Calculated properties

rev-vdW-DF2 gives NH3/D0_23-ZrAl3(110) (Al-terminated) (remark: this method missed its lab check on binding energies) a Gibbs free energy change on adsorption (harmonic) at 200 °C and 10 Pa of 0.17 eV, a Gibbs free energy change on adsorption (harmonic) at 300 °C and 10 Pa of 0.38 eV and a Gibbs free energy change on adsorption (harmonic) at 400 °C and 10 Pa of 0.58 eV.
HSE gives a nearest-neighbor Ti_Mg–F_O pair in rock-salt magnesium monoxide (lowest-energy structure taken separately for each charge) (remark: the pair may not be bound; the supercell may bias an open shell's anisotropy; not checked against measurements) a (+2/+1) charge transition level above the VBM at -1.5% hydrostatic volume change of 4.251 eV, a (+2/+1) charge transition level above the VBM at +1.5% hydrostatic volume change of 4.267 eV, a (+2/+1) transition level above the valence band maximum under -2% biaxial (001) in-plane strain, for the lowest-energy orientation of 4.232 eV, a (+2/+1) transition level above the valence band maximum under +2% biaxial (001) in-plane strain, for the lowest-energy orientation of 4.292 eV, a defect level E(+2/+1) − E_v in the most stable orientation, uniaxially stressed along [110] to -1% strain of 4.228 eV and a defect level E(+2/+1) − E_v in the most stable orientation, uniaxially stressed along [110] to +1% strain of 4.225 eV.
G0W0@ωB97X-D3(BJ)//ωB97X-D3(BJ) gives gaseous SiF2Br2 (name: dibromodifluorosilane) a binding energy of occupied level 1 counted down from the HOMO, degenerate levels counted once of 11.5 eV, a binding energy of occupied level 2 counted down from the HOMO, degenerate levels counted once of 11.8 eV, a binding energy of occupied level 3 counted down from the HOMO, degenerate levels counted once of 12.2 eV, a binding energy of occupied level 4 counted down from the HOMO, degenerate levels counted once of 12.4 eV, a binding energy of occupied level 5 counted down from the HOMO, degenerate levels counted once of 13.5 eV and a binding energy of occupied level 6 counted down from the HOMO, degenerate levels counted once of 15.2 eV.
r²SCAN gives the recoil ejection of Rh from the surface of clean Rh(111) (outermost Rh pushed directly away from the surface along its normal, 9 Rh-Rh bonds holding it, 0.75 nm² cell at 0 K) (remark: this method missed its lab check on differences between elements' cohesive energies) a rigid dissociation energy for loss of neutral Rh (no atoms relaxed) of 6.88 eV.
HSE predicts that a nearest-neighbor Si_Zr–Cl_O pair in m-zirconium oxide (charge 0, spin 1/2, on the O site with 3 Zr at a mean 2.09 Å, about C1 symmetry, nucleus: Zr with 6 O at 2.11 to 2.30 Å and 1 Cl at 2.54 Å, with the most spin) (remark: this charge is never the stable one) has a spin density integrated over the atom's Voronoi cell of 0.353 electrons, a spin-up minus spin-down s occupation in the atom's PAW sphere of 0.026 electrons, a d-projected spin magnetization within the atom's PAW sphere of 0.259 electrons and a f-orbital spin population in the atom's PAW sphere of 0.001 electrons.
rev-vdW-DF2 gives Ir in place of one Al atom 1.1 Å below the Al-terminated Al3Ti(110) surface (remark: this method missed its lab check on pure metals) a reaction energy ΔE for host + Ir(s) → Ir-substituted host + Al(s) of -0.51 eV and a segregation energy relative to the equivalent site 4.0 Å below the surface (negative if this site is favored) of -0.79 eV.
LAK on r2SCAN geometries predicts that an O atom (bonded to 2 In and 2 Ga; 2.76 Å from the defect) at an O vacancy holding two H (charge 0; as two H on metals; the missing O was bonded to 2 In and 2 Ga; nearest metals Ga at 1.6 Å, Ga at 1.9 Å, In at 2.9 Å, In at 3.4 Å and In at 3.5 Å) in a-InGaZnO (In:Ga:Zn = 3:2:1) (remark: such values missed their lab check; a learned potential made the glass; includes a lasting rearrangement of the glass; the sign means little, as η is near 1) has a nuclear quadrupole coupling constant C_Q of ¹⁷O of 2.79 MHz.
r2SCAN + T-matrix and Boltzmann transport predicts that the point defect Ce_Ga in wurtzite gallium mononitride (space group P6_3mc) (+1 charge state, 1 × 10²⁰ defects per cm³, excluding scattering by free carriers, isotropic average) (remark: this method missed its lab check on dopants that give free carriers; the defect's scattering is probably a little low) has a reduction in lattice thermal conductivity at 300 K of 63 % and an excess thermal resistivity at 300 K of 7.1 m K/kW.
B3LYP-D4/C-PCM predicts that Si–N bond cleavage in the silicon nitride cluster model Si(OH)2F-NHSiH3 by two HF molecules in aqueous solution (microsolvated by 3 additional H2O, c(preassociated etchant) = 1 mol/L, associative path) (remark: this method missed its lab check; ωB97M-V's Si-N barriers are far below those from measured etch rates) has a rise in G at 25 °C evaluated between the same two points as the ωB97M-V barrier of 46.5 kJ mol⁻¹.
ωB97X-D3(BJ) gives the reactant complex of the gas-phase protolysis Sn(CH3)2(OH)2 + H2O → Sn(CH3)(OH)3 + CH4 (singlet) a hydrogen–carbon distance for the bond that the reaction forms of 3.47 angstrom and a Mayer bond order of the H–C bond formed in the reaction of 0.00.
r2SCAN+rVV10 predicts that the band of the Si-O stretch of OH bonded to Si (mixed with the bend of OH bonded to Si; motion of the slab's own bonds; the higher in wavenumber of 2 such; one mode per cell) at the reacting site after the step O-H* + SiH3(NiPr2) → O-SiH3* + HNiPr2 on amorphous SiO2 surface carrying 4.1 × 10¹⁴ OH/cm² (cell covering 1.5 square nanometres) (remark: not checked against measurements; one small patch, and a learned potential made the glass; the product may have lower forms) has an IR intensity per cell with the field normal to the surface of 2.9 km/mol.
r²SCAN gives the point defect V_Ti in anatase titanium(IV) oxide (spin magnetic moments of 2 and 1 μB in charge states 0 and -1, respectively, metastable in charge state -1) (remark: one charge is never the lowest (negative U); from an extrapolated curve; such barriers missed their lab check, and real ones can be far lower) an electron capture barrier E_b (classical, CCD, initial charge state q = 0) of 0.02 eV and an electron capture barrier from Marcus theory (initial charge state 0) of 0.01 eV.
rev-vdW-DF2 predicts that SiH3Cl adsorbed on Si-terminated Mo3Si(110) precovered with 7.4 Br per nm² (1.35 nm² of surface per periodic cell) (remark: this method missed its lab check on clean surfaces; it binds differently on the clean surface) has a change in adsorption energy relative to the clean surface (positive = weaker binding) of 1.31 eV.
binary-encounter-Bethe (BEB) theory on Hartree-Fock orbitals with an ωB97M-V threshold gives gaseous VI (name: vanadium monoiodide) (remark: not checked against measurements; its ionization threshold is unsure) a Maxwellian-averaged ionization rate coefficient at an electron temperature of 2 eV of 1.5e-15 m³/s, a Maxwellian-averaged ionization rate coefficient at an electron temperature of 3 eV of 7.9e-15 m³/s, a Maxwellian-averaged ionization rate coefficient at an electron temperature of 5 eV of 3.4e-14 m³/s and a Maxwellian-averaged ionization rate coefficient at an electron temperature of 10 eV of 1.2e-13 m³/s.
ωB97X-D3(BJ) predicts that gas-phase silyl group transfer between Ti(CH3)Cl3 and SiHCl3 producing Ti(SiCl3)(CH3)Cl2 and HCl has a Ti–Cl bond distance (reacting bond, first reactant) of 2.17 angstrom, a Mayer bond order of the first reactant's reacting titanium–chlorine bond of 1.15, an atomic charge of Ti in the first reactant from Hirshfeld population analysis of 0.45 e, a length of the hydrogen–silicon bond that reacts in the second reactant of 1.47 angstrom and a Mayer bond index for the H-Si bond that reacts in the second reactant of 0.94.
HISS gives the oxygen vacancy with an added fluorine atom near the interface of monoclinic HfO2(001) deposited on amorphous SiO2 (within monoclinic HfO2, 0.2 Å away from interface no. 1) (remark: one site in one model; the defect moves or rebonds away from this site; includes a wider rearrangement of the stack; its depth differs with its charge; not checked against measurements) a passivation reaction energy (negative if exothermic) exchanging atoms with F2 molecules (Fermi level at mid-gap of monoclinic HfO2) of -2.74 eV and a passivation reaction energy (negative if exothermic) from HF, releasing 1/2 H2 (Fermi level at mid-gap of monoclinic HfO2) of 0.30 eV.
r²SCAN predicts that Re diffusion by exchange with a vacancy in Ti2AlN (space group P6_3/mmc) (substituting for Al, as a complex with a vacant Al site) (remark: not checked against measurements) has an impurity–vacancy binding energy (positive if attractive) of 0.06 eV.
r2SCAN+rVV10 predicts that ZrCl4 adsorbate on a clean amorphous HfO2 substrate (molecular adsorption, coverage 0.84 nm⁻²) (remark: partly dissociated, with a bond stretched by over 18%; one small patch, and a learned potential made the glass; at best metastable, as a reacted form is lower in r2SCAN+rVV10) has an adsorbate net charge from Bader analysis of -0.11 e and an adsorption-induced vacuum level shift of 1.03 eV.
r2SCAN+rVV10//rev-vdW-DF2 predicts that the reaction Ir(EtCp)(chd)* → Ir(cyclo[CH2CHCHCHCHCH])(EtCp)* + H* on Ir(111) precovered with 5.6 NH per nm² (1.61 nm² cell, chd: 1,3-cyclohexadiene) (remark: the same calculation in rev-vdW-DF2 missed its lab check on clean surfaces' barriers; the layer rearranges into a lower form than its reference; counts from the reactant's rearranged layer; the search may have missed a lower arrangement of the layer) has an activation energy from the adsorbed reactant of 1.08 eV.
PBEsol on rescaled r2SCAN geometries gives a freestanding 2.32 nm thick membrane with (0001) surface orientation, made of titanium (space group P6_3/mmc) (10-layer slab) (remark: functionals differ widely on its moments) a max. site magnetic moment of 0.12 μB, a lowest site magnetic moment (largest moment taken as positive) of -0.02 μB and a summed site magnetic moments Σm_i per 10-atom cell of 0.20 μB.
r2SCAN on HSE06 geometries gives the point defect Ni_B in boron nitride (space group F-43m) (charge 0, spin 3/2, about Td symmetry, nucleus: Ni with 4 N at 1.79 Å, part of the defect and with the most spin) (remark: transition-metal guests' couplings missed their lab check; much of the isotropic part may be the PAW potential's error; the orbital term is left out, and may be large) a ⁶¹Ni isotropic hyperfine coupling constant a_iso of 44.3 MHz.
LAK on r2SCAN geometries predicts that a Ga atom (bonded to 4 O; to 5 O without the defect; 3.64 Å from the defect) at an O vacancy (charge +2; the missing O was bonded to 4 In; nearest metals In at 2.1 Å, In at 2.2 Å, In at 2.4 Å, In at 2.7 Å and In at 3.2 Å) in amorphous In-Ga oxide (In:Ga = 2:1) (remark: such values missed their lab check; a learned potential made the glass) has a quadrupole interaction constant C_Q of the ⁷¹Ga nucleus of 25.8 MHz.
DD-PBE0 on HSE06 geometries predicts that a nearest-neighbor Te_Si–Sn_Si pair in c-elemental silicon (charge +1, spin 1/2, about C3v symmetry, nucleus: Si with 4 Si at 2.35 to 2.36 Å, 4.49 Å from the atom with the most spin, mean of 3 alike) (remark: probably depends on the cell's size; the isotropic part lacks core polarization) has an isotropic HFCC of ²⁹Si of -13.9 MHz and an anisotropic ²⁹Si hyperfine constant b (A∥ = a + 2b) of -0.10 MHz.
LAK with a full core hole on r2SCAN geometries gives an O atom (of a hydroxyl; neighbours Ga at 1.85 Å (which has 4 O), Ga at 2.14 Å (5 O); H at 0.992 Å; 0.99 Å from the defect) at interstitial H (charge +1; as a hydroxyl; nearest metals Ga at 2.3 Å, Ga at 2.6 Å, In at 2.8 Å, In at 3.1 Å and In at 3.1 Å) in a-InGaZnO4 model prepared by cooling at 3 K/ps (spectrum broadened by 1 eV, photon energies calibrated using the experimental ZnO peak) (remark: such values missed their lab check; a learned potential made the glass) an O K-edge XANES onset energy at σ = 0.25 Mb of 533.24 eV, a centre of gravity of the oxygen K-edge X-ray absorption spectrum over 528–548 eV of 539.58 eV, an O K-edge NEXAFS peak position (1st of 2) of 537.7 eV and a position of the 2nd of 2 oxygen K-edge absorption peaks of 539.7 eV.